When the isolated Sn adatom on Ti(0001) at an A step (square microfacet) is calculated with transition-state theory on r2SCAN+rVV10 with PBEsol's prefactor (remark: this method missed its lab check on barriers; the prefactor is assumed, and may be tenfold off), the step-edge exchange rate per path for adatom descent at 25 °C is 1.7e+09 s⁻¹, the step-edge exchange rate per path for adatom descent at 100 °C is 6.9e+09 s⁻¹, the step-edge exchange rate per path for adatom descent at 250 °C is 3.3e+10 s⁻¹ and the step-edge exchange rate per path for adatom descent at 400 °C is 8e+10 s⁻¹.
We ran transition-state theory on r2SCAN+rVV10 on the isolated Hf adatom on Os(0001) at an A step (square microfacet) (remark: this method missed its lab check on barriers; the program warned about an electronic state; the prefactor is assumed, and may be tenfold off) and found that its step-edge exchange rate per path for adatom descent at 25 °C is 8.8e-05 s⁻¹, its step-edge exchange rate per path for adatom descent at 100 °C is 0.17 s⁻¹, its step-edge exchange rate per path for adatom descent at 250 °C is 950 s⁻¹ and its step-edge exchange rate per path for adatom descent at 400 °C is 110000 s⁻¹.